Within DFT (r2SCAN), As at the P position (As_{P}) (next to 3 Ir and 6 Mg) in hexagonal IrMgP (space group P-62m, hexagonal) (11.1% As) is found to have a DOS within ~0.4 eV of EF of 0.229 states/eV per atom.

Within DFT (PBEsol), Cd substituting for Ga (9-fold site) in SrAu6Ga4 (space group P-6m2) (1 in 12) is found to have a DOS within ~0.4 eV of EF of 0.339 states/eV per atom.

Within TASK, a neutral missing Mo atom (V_{Mo}) (next to 9 Mo and 5 Ta) in tetragonal MoTa (space group P4mm, tetragonal) (24-atom cell) is found to have a DOS within ~0.4 eV of EF of 0.801 states/eV per atom.

Au at the Pt position (Au_{Pt}) (next to 3 Pt and 9 Rh) in monoclinic Pt5Rh7 (space group C2/m, monoclinic) (10% Au) was studied in DFT (LDA), where its DOS within ~0.4 eV of EF equals 1.588 states/eV per atom.

Within hybrid DFT (HSE06), a neutral Te vacancy (8-fold site) in Ni6AlTe2 (space group Cm) (36-atom cell) is found to have a DOS within ~0.4 eV of EF of 0.493 states/eV per atom.

orthorhombic Cu5Rh (space group Cmmm, orthorhombic) was studied in MS1, where its DOS within ~0.4 eV of EF equals 0.573 states/eV per atom.

Within DFT (LDA), tetragonal ZrMg3 (space group P4/mmm, tetragonal) is found to have a DOS within ~0.4 eV of EF of 0.631 states/eV per atom.

Within DFT (PBEsol), Ni at the Co position (Ni_{Co}) in rhombohedral CuCoF6 (space group R-3, rhombohedral) (1 in 4) (remark: doubtful) is found to have a DOS within ~0.4 eV of EF of 0.601 states/eV per atom, a degree of spin polarisation around EF of -32.63 %, a total magnetic moment per cell of 5.832 Bohr magnetons and a maximum spin magnetic moment on a single atom of 2.541 Bohr magnetons.

Within r²SCAN+rVV10, Co at the Sn position (Co_{Sn}) in cubic Sn2Ir (space group Fm-3m, cubic) (1 in 16) is found to have a DOS within ~0.4 eV of EF of 0.458 states/eV per atom, a degree of spin polarisation around EF of -0.50 %, a total magnetic moment per cell of 2.326 Bohr magnetons and a maximum spin magnetic moment on a single atom of 2.231 Bohr magnetons.

Within rVV10, a neutral missing Pd atom (V_{Pd}) (site 1 of 4) in tetragonal Pd9ZrSb2 (space group P4/mmm, tetragonal) (24-atom cell) is found to have a DOS within ~0.4 eV of EF of 0.494 states/eV per atom.

Within HSE03, a neutral missing Mg atom (V_{Mg}) in cubic Y3MgN (space group Pm-3m, cubic) (40-atom cell) is found to have a DOS within ~0.4 eV of EF of 0.678 states/eV per atom.

monoclinic Sn8AgCuPd4 (space group C2/m, monoclinic) was studied in DFT (r2SCAN), where its DOS within ~0.4 eV of EF equals 0.357 states/eV per atom.

Ta substituting for Mo in V2Mo2Al3 (space group R-3m) (1 in 8) was studied in mBEEF, where its DOS within ~0.4 eV of EF equals 0.623 states/eV per atom.

Ga at the Si position (Ga_{Si}) (next to 2 Si) in orthorhombic Y3Si4 (space group Cmcm, orthorhombic) (1 in 16) was studied in DFT (PBEsol), where its DOS within ~0.4 eV of EF equals 0.426 states/eV per atom.

Ga at the Zn position (Ga_{Zn}) in trigonal Zn2AgAu2Ca (space group P-3m1, trigonal) (1 in 12) was studied in HISS, where its DOS within ~0.4 eV of EF equals 0.306 states/eV per atom.

Cd at the Sb position (Cd_{Sb}) in tetragonal Zn3Rh4Sb (space group I4/mmm, tetragonal) (1 in 4) was studied in DFT (PBEsol), where its DOS within ~0.4 eV of EF equals 0.329 states/eV per atom.

tetragonal ordered Ta0.5Nb0.5SiP (space group P4mm, tetragonal) was studied in DFT (PBEsol), where its DOS within ~0.4 eV of EF equals 0.228 states/eV per atom.

Within LAK, orthorhombic Ni6MgAs2P2 (space group Amm2, orthorhombic) is found to have a DOS within ~0.4 eV of EF of 0.512 states/eV per atom.

Within vdW-DF-C09, orthorhombic MoNb2ZrS8 (space group Pmm2, orthorhombic) (remark: doubtful: a missing or small moment may come from starting with too little spin, or none) is found to have a DOS within ~0.4 eV of EF of 0.546 states/eV per atom and a maximum spin magnetic moment on a single atom of 0.001 Bohr magnetons.

Within r²SCAN+D3(BJ)-ATM, Cd at the Au position (Cd_{Au}) in rhombohedral Sn3Au2 (space group R-3c, rhombohedral) (1 in 12) is found to have a DOS within ~0.4 eV of EF of 0.409 states/eV per atom.

Vanadium at the W position (6-fold site) in trigonal Mo4W2C5Si (space group P3m1, trigonal) (16.7% V) was studied in hybrid DFT (HSE06), where its DOS within ~0.4 eV of EF equals 0.258 states/eV per atom.

Within DFT (r2SCAN), Si substituting for Al (site 3 of 6) in RuCu3Al6 (space group P3m1) (1 in 24) is found to have a DOS within ~0.4 eV of EF of 0.195 states/eV per atom.

A neutral Rh antisite on the Ti site (Rh_{Ti}) in cubic Co4RhTi (space group F-43m, cubic) (24-atom cell) was studied in AM05, where its DOS within ~0.4 eV of EF equals 1.302 states/eV per atom, its degree of spin polarisation around EF equals -54.07 %, its total magnetic moment per cell equals 26.97 Bohr magnetons and its maximum spin magnetic moment on a single atom equals 1.601 Bohr magnetons.

Within r²SCAN+rVV10, the neutral Ar interstitial (Ar_{i}) in cubic Cu3Ba4O6Se (space group Im-3m, cubic) (28-atom cell) is found to have a DOS within ~0.4 eV of EF of 0.164 states/eV per atom.

Within DFT (LDA), a neutral Si vacancy (next to 3 Mo, 5 Si and 2 Zr) in Zr2MoSi6 (space group C222) (36-atom cell) is found to have a DOS within ~0.4 eV of EF of 0.373 states/eV per atom.

Ge at the As position (Ge_{As}) (site 1 of 2) in tetragonal In8N3As5 (space group I-4m2, tetragonal) (1 in 10) was studied in hybrid DFT (HSE06), where its DOS within ~0.4 eV of EF equals 0.121 states/eV per atom.

hexagonal Zn6Cu6Mg (space group P6/mmm, hexagonal) was studied in DFT (PBEsol), where its DOS within ~0.4 eV of EF equals 0.277 states/eV per atom.

Within r²SCAN+D3(BJ)-ATM, a neutral missing Sc atom (V_{Sc}) (10-fold site) in tetragonal BiSc2O (space group P4/nmm, tetragonal) (32-atom cell) is found to have a DOS within ~0.4 eV of EF of 0.394 states/eV per atom.

Within DFT (r2SCAN), tetragonal Ag9AuPt17 (space group I4mm, tetragonal) is found to have a DOS within ~0.4 eV of EF of 0.930 states/eV per atom.

Within DFT (LDA), NiAs-type AlP (space group P63/mmc) is found to have a DOS within ~0.4 eV of EF of 0.199 states/eV per atom.

A neutral missing Pt atom (V_{Pt}) (site 2 of 3) in tetragonal InPt4La2Si3 (space group P-4m2, tetragonal) (30-atom cell) was studied in BEEF-vdW, where its DOS within ~0.4 eV of EF equals 0.519 states/eV per atom.

Sn substituting for Te in 1T-NbTe2 (space group P-3m1) (25% Sn) was studied in rVV10, where its DOS within ~0.4 eV of EF equals 0.636 states/eV per atom.